- Al(N(CH3)2)2(acac) adsorbed on Al/Ir-terminated IrAl(110), acac: acetylacetonate: rev-vdW-DF2 shortest bond between an Al atom of the adsorbate and an Al atom of the surface 3.09 Å, minimum adsorbate–surface C–Ir distance 2.16 Å, minimum adsorbate–surface O–Al distance 1.89 Å, minimum adsorbate–surface N–Ir distance 2.25 Å, longest C-C bond length in the adsorbate 1.52 Å, maximum Al-O bond length within the adsorbate 1.81 Å